Compound; Space group; System; Method; Remark; Result
orthorhombic BiSbCl8; Immm, orthorhombic; -; PBE+D3(BJ); doubtful: the cells may differ in a second way, such as a distortion that only some of them made, so their differences needn't come from the stated change; electronic DOS in a window of about ±0.4 eV centered on the Fermi energy 0.274 states/eV per atom
trigonal CaMn2Sb2; P-3m1, trigonal; -2.4% biaxial strain in the (0001) plane, indexed on the ordered cell; r2SCAN; doubtful; electronic DOS in a window of about ±0.4 eV centered on the Fermi energy 0.185 states/eV per atom
Ba2Ti6O13; C2/m; Cl substituting for O (site 1 of 7), 7.69% Cl; PBE; doubtful; electronic DOS in a window of about ±0.4 eV centered on the Fermi energy 0.289 states/eV per atom
orthorhombic AuInSn; Amm2, orthorhombic; -; LDA; -; electronic DOS in a window of about ±0.4 eV centered on the Fermi energy 0.392 states/eV per atom
orthorhombic Y2AlSi2; Immm, orthorhombic; -; r2SCAN; -; electronic DOS in a window of about ±0.4 eV centered on the Fermi energy 0.399 states/eV per atom
rhombohedral Zr6CN3; R3, rhombohedral; neutral C-on-N antisite (CN) (site 3 of 3), cell size N_atoms = 30; PBE; -; electronic DOS in a window of about ±0.4 eV centered on the Fermi energy 0.576 states/eV per atom
trigonal Pt5S2Se8; P-3m1, trigonal; Sb-for-Se substitution (SbSe) (site 2 of 4), dopant: Sb, 12.5%; vdW-DF-cx; -; electronic DOS in a window of about ±0.4 eV centered on the Fermi energy 0.291 states/eV per atom
hexagonal TaNbSe2Te2; P-6m2, hexagonal; neutral Te-on-Se antisite (TeSe), cell size N_atoms = 24; r2SCAN; doubtful; electronic DOS in a window of about ±0.4 eV centered on the Fermi energy 0.703 states/eV per atom
ZrTi3Si8; Amm2; Ge substituting for Si (next to 2 Si and 4 Ti), 12.5% Ge; PBEsol; -; electronic DOS in a window of about ±0.4 eV centered on the Fermi energy 0.291 states/eV per atom
NiCuAl2; P4/mmm; Ga substituting for Al, 25% Ga; PBE; -; electronic DOS in a window of about ±0.4 eV centered on the Fermi energy 0.238 states/eV per atom
Ti6AlTlN2; Fm-3m; neutral Tl vacancy, 40-atom cell; LDA; doubtful: the average over energy may be far from the value at the Fermi level itself, and can even change the other way; electronic DOS in a window of about ±0.4 eV centered on the Fermi energy 0.946 states/eV per atom
monoclinic Pt4GeSi3; Pm, monoclinic; -; RPBE; -; electronic DOS in a window of about ±0.4 eV centered on the Fermi energy 0.244 states/eV per atom
trigonal Hf2ZrSe3Te3; P3m1, trigonal; Ti-for-Hf substitution (TiHf) (site 2 of 2), 1/8 substitution; PBE+D3(BJ); -; electronic DOS in a window of about ±0.4 eV centered on the Fermi energy 0.256 states/eV per atom
ZrTaAlC; P-3m1; neutral Al interstitial, 32-atom cell; PBEsol; -; electronic DOS in a window of about ±0.4 eV centered on the Fermi energy 0.367 states/eV per atom
AuCo2Sn; P-6m2; Pd substituting for Au, 12.5% Pd; PBEsol; -; "electronic DOS in a window of about ±0.4 eV centered on the Fermi energy 1.139 states/eV per atom; spin polarisation of the electronic states near the Fermi level -56.07 %; total magnetization of the cell 18.57 μB; maximum site-projected spin moment 1.195 μB"
monoclinic Hf2Ti2CN; Pm, monoclinic; vanadium-for-Hf substitution (next to 2 C and 1 N), dopant: V, 25%; TPSS; -; electronic DOS in a window of about ±0.4 eV centered on the Fermi energy 0.526 states/eV per atom
NbAl12; Im-3; -; optB88-vdW; -; electronic DOS in a window of about ±0.4 eV centered on the Fermi energy 0.452 states/eV per atom
rhombohedral ScTiH4; R-3m, rhombohedral; Zr-for-Ti substitution (ZrTi), 1/4 substitution; PBEsol; -; electronic DOS in a window of about ±0.4 eV centered on the Fermi energy 0.310 states/eV per atom
trigonal Si2CGe; P3m1, trigonal; -; GFN1-xTB (tight binding); -; electronic DOS in a window of about ±0.4 eV centered on the Fermi energy 0.068 states/eV per atom
trigonal Ti2SSe3; P3m1, trigonal; Sc-for-Ti substitution (ScTi) (next to 6 Se), 1/8 substitution; PBE; -; electronic DOS in a window of about ±0.4 eV centered on the Fermi energy 0.498 states/eV per atom
orthorhombic NbVN2; Pmm2, orthorhombic; neutral vacant N site (Va_N) (next to 2 Nb and 4 V), cell size N_atoms = 32; r2SCAN; -; "electronic DOS in a window of about ±0.4 eV centered on the Fermi energy 0.229 states/eV per atom; spin polarisation of the electronic states near the Fermi level 19.08 %; total magnetization of the cell 1.047 μB; maximum site-projected spin moment 0.338 μB"
trigonal WZrSeTe3; P3m1, trigonal; Sb-for-Zr substitution (SbZr), 1/4 substitution; rev-vdW-DF2; -; electronic DOS in a window of about ±0.4 eV centered on the Fermi energy 0.388 states/eV per atom
tetragonal PbCaTa2O6; I-42m, tetragonal; N-for-O substitution (NO) (2-fold site), dopant: N, 16.7%; optB88-vdW; -; electronic DOS in a window of about ±0.4 eV centered on the Fermi energy 0.236 states/eV per atom
orthorhombic IrCoCu2Al4; Cmm2, orthorhombic; neutral vacant Ir site (VIr), cell size N_atoms = 32; PW91; doubtful: the average over energy may be far from the value at the Fermi level itself, and can even change the other way; electronic DOS in a window of about ±0.4 eV centered on the Fermi energy 0.201 states/eV per atom
cubic Tl2AgTiF6; Fm-3m, cubic; -; r2SCAN; doubtful; electronic DOS in a window of about ±0.4 eV centered on the Fermi energy 0.500 states/eV per atom
hexagonal TaSiC2; P6_3mc, hexagonal; neutral vacant Ta site (VTa), cell size N_atoms = 32; PBE; -; electronic DOS in a window of about ±0.4 eV centered on the Fermi energy 0.269 states/eV per atom
Li4Au2GaP; Cm; -; PBEsol; -; electronic DOS in a window of about ±0.4 eV centered on the Fermi energy 0.226 states/eV per atom
Mo2ReS6; Cm; -; r2SCAN+rVV10; doubtful; electronic DOS in a window of about ±0.4 eV centered on the Fermi energy 0.368 states/eV per atom
cubic CuAu7; Fm-3m, cubic; neutral N interstitial (N_i), cell size N_atoms = 32; r2SCAN; -; electronic DOS in a window of about ±0.4 eV centered on the Fermi energy 0.328 states/eV per atom
WC-type NbN; P-6m2; Ta substituting for Nb, 25% Ta; optB88-vdW; -; electronic DOS in a window of about ±0.4 eV centered on the Fermi energy 0.112 states/eV per atom
orthorhombic TaWSi4; F222, orthorhombic; -; SCAN; -; electronic DOS in a window of about ±0.4 eV centered on the Fermi energy 0.363 states/eV per atom
S phase (MgCuAl2); -; Au-for-Cu substitution (AuCu), dopant: Au, 25%; LDA; -; electronic DOS in a window of about ±0.4 eV centered on the Fermi energy 0.274 states/eV per atom